First-principles data

a free pair of neutral lithium and manganese atoms (lowest-energy electronic solution found, interaction potential in units of the bare nucleus–nucleus Coulomb energy) was studied in scalar-relativistic r2SCAN (remark: not checked against measurements), where its V(r)/[Z₁Z₂e²/(4πε₀r)] at a separation of 2.2 Å equals -0.000158 and its V(r)/[Z₁Z₂e²/(4πε₀r)] at a separation of 2.4 Å equals -0.000488. Zn replacing Ga in hexagonal gallium(III) nitride (charge -1, atom: N with 3 Ga at 1.91 to 1.92 Å and 1 Zn at 2.02 Å, 2.0 Å from the defect) was studied in r2SCAN, where its QTAIM atomic charge of N in the ground state equals -1.60 e and its N Bader charge variation ΔQ with respect to the perfect lattice equals 0.01 e. The reaction Mo(cht)(CO)3 → Mo(cht)(CO)2* + CO (Mo(cht)(CO)3 = tricarbonyl(cycloheptatriene)molybdenum) on 2×1-reconstructed Si(100) with both atoms of each dimer terminated by one H apiece (supercell area of 1.18 nm²) was studied in HSE06-D3(BJ)//r2SCAN+rVV10 (remark: r2SCAN+rVV10 missed its lab check on barriers), where its activation energy Ea referenced to the adsorbed state equals 1.61 eV and its ETS relative to the separated reactants equals 0.93 eV. An O atom (bonded to 1 In and 3 Zn; 3.75 Å from the defect) at interstitial H (charge +1; as a hydroxyl; nearest metals Zn at 2.4 Å, Zn at 2.4 Å, Ga at 2.7 Å, In at 2.9 Å and Zn at 3.4 Å) in low-density a-InGaZnO₄ (ρ = 4.75 g/cm³) was studied in r2SCAN (remark: not checked against measurements; a learned potential made the glass; without the cell's charged background, about 0.2 eV higher per unit of positive charge; with the core hole its sign may differ), where its initial-state contribution to the O 1s binding energy shift from the average over O atoms in the defect-free film equals 0.17 eV and its initial-state O 1s core-level binding energy shift relative to the same atom in the defect-free structure equals 0.14 eV. Si_ad on Ir/Si-terminated IrSi(010) (MnP prototype) (unreconstructed) was studied in PBEsol (remark: the same calculation in r2SCAN missed its lab check on pure metals' adatoms; the perfect crystal would probably distort at 0 K; this ideal face wouldn't be stable in equilibrium; the crystal distorts easily, so it may depend on the cell), where its migration barrier along [100] equals 0.83 eV and its migration barrier perpendicular to [100] equals 1.02 eV. Within r2SCAN, an O atom (bonded to 1 Ga and 3 Zn; to 1 Ga and 2 Zn without the defect; 3.17 Å from the defect) at an O vacancy holding one H (charge -1; as H on metal; the missing O was bonded to 2 Ga and 2 Zn; nearest metals Ga at 1.8 Å, Zn at 2.6 Å, Zn at 2.8 Å, Zn at 3.3 Å and Zn at 3.4 Å) in amorphous Ga-Zn oxide (Ga:Zn = 1:2) (remark: not checked against measurements; a learned potential made the glass; metals trap two of the electrons, and in HSE06 such forms are almost never as stable as charge +1; includes a lasting rearrangement of the glass; without the cell's charged background, about 0.2 eV higher per unit of positive charge; with the core hole its sign may differ) is found to have an initial-state contribution to the O 1s binding energy shift from the average over O atoms in the defect-free film of 0.11 eV and an initial-state O 1s core-level binding energy shift relative to the same atom in the defect-free structure of 0.29 eV. Within HSE06 (partly with r2SCAN force constants) + T-matrix and Boltzmann transport, Au replacing In in zincblende indium(III) phosphide (charge state 0, 2 unpaired spins) (remark: the same calculation in r2SCAN missed its lab check; leaves out scattering by the defect's spin or reorientation; from a small supercell, whose images affect the defect strongly) is found to have a defect density threshold for 10% suppression of κph at T = 300 K of 6.2e+17 cm^-3 and a defect density threshold for 50% suppression of κph at T = 300 K of 1e+19 cm^-3. Within r2SCAN-D4//ωB97X-D3(BJ), the gas-phase dissociative electron attachment e⁻ + InCl3(NHMe2) → InCl2(NHMe2)⁻ + Cl (remark: not checked against measurements) is found to have a thermodynamic energy threshold E_thr at 0 K of 1.42 eV. Within harmonic transition-state theory on r2SCAN+rVV10//rev-vdW-DF2, CH₂C(O)CHCC* dissociation into CCCHCO* and CH₂* on Co(0001) (remark: the same calculation in rev-vdW-DF2 missed its lab check on barriers) is found to have a log10(k1/s⁻¹), forward step, T = 200 °C of 7.1, a log10(k1/s⁻¹), forward step, T = 300 °C of 8.2 and a log10(k1/s⁻¹), forward step, T = 400 °C of 9.0. an interfacial Ge dangling bond (O₂Ge back-bonds) at the Ge(001)/GeO₂ interface, structural model 2 (1.1 Å into the amorphous GeO2 from interface 1, total charge 0, reaction: Ge• + H2 → Ge-H + H) was studied in r2SCAN (remark: one path at one site in one model; not checked against measurements), where its EIS relative to neutral DB + H₂(g) equals 0.06 eV, its apparent activation energy relative to the separated neutral dangling bond and gas-phase H₂ equals 1.39 eV and its ΔE of reaction, isolated reactants to isolated products equals 1.43 eV. Within r2SCAN+rVV10//rev-vdW-DF2, the reaction Al(CH3CH(CH2)CH3)3* → Al(CH3CH(CH2)CH3)2* + CH3CH(CH2)CH3* on Al-terminated γ-TiAl(110) (remark: the same calculation in rev-vdW-DF2 missed its lab check; the slab's lower magnetic state isn't used) is found to have an activation energy from the adsorbed reactant of 0.12 eV and a transition-state energy relative to the gas-phase reactant of -1.17 eV. Within LC-ωPBE-D3(BJ)/SMD//B3LYP-D4, the breaking of the Si-N bond by OH⁻(aq) in SiN_x modeled as the cluster Si(NH₂)₃-N(SiH₃)₂ (explicit solvation by 3 further H2O, 1 mol dm⁻³ etchant, by an associative mechanism) (remark: this method missed its lab check; ωB97M-V's Si-N barriers are far below those from measured etch rates) is found to have an effective activation Gibbs energy at 25 °C (maximum rise above the lowest preceding minimum, reactants included) of 67.1 kJ mol⁻¹ and a log10 of the Eyring rate constant per bond (s⁻¹) at 25 °C and 1 M etchant of 1.0. gaseous InF3 was studied in PBE0-D3(BJ), where its r(In-F) between the central atom and the ligand equals 1.919 Å, its IAO charge on the central In equals 1.74 e and its Bader charge of the central In atom equals 2.08 e. the Rh(C₂H₅)(CO)₂* + H* → Rh(CO)₂* + C₂H₆* step on the (110) surface of RhAl with mixed Al/Rh termination was studied in harmonic transition-state theory on r2SCAN+rVV10//rev-vdW-DF2 (remark: the same calculation in rev-vdW-DF2 missed its lab check on barriers), where its log10 of the forward reaction rate per site in s⁻¹ at unit coverages and 200 °C equals 6.6, its log10 of the forward reaction rate per site in s⁻¹ at unit coverages and 300 °C equals 7.7, its log10 of the forward reaction rate per site in s⁻¹ at unit coverages and 400 °C equals 8.5 and its log10 of the site-normalized backward rate constant in s⁻¹ at unit coverages, 300 °C equals 2.4. Within HSE06, cation–anion codoped Pca2₁ HfO₂ (La on 3.12% of cation sites, F on 1.56% of anion sites) (zero external stress, random alloy modelled by one Hf₃₁LaO₆₃F SQS) (remark: not checked against measurements) is found to have a calculated Eg (counting any defect levels) of 6.0 eV. Within r2SCAN, an O atom (bonded to 2 In and 2 Zn; 3.40 Å from the defect) at interstitial H (charge +1; as a hydroxyl; nearest metals Zn at 2.3 Å, Zn at 2.6 Å, Zn at 2.7 Å, In at 2.8 Å and In at 2.8 Å) in a-In–Ga–Zn–O with cation ratio In:Ga:Zn = 4:2:3 (remark: not checked against measurements; a learned potential made the glass; without the cell's charged background, about 0.2 eV higher per unit of positive charge; with the core hole its sign may differ) is found to have an initial-state contribution to the O 1s binding energy shift from the average over O atoms in the defect-free film of -0.34 eV and an initial-state O 1s core-level binding energy shift relative to the same atom in the defect-free structure of 0.02 eV.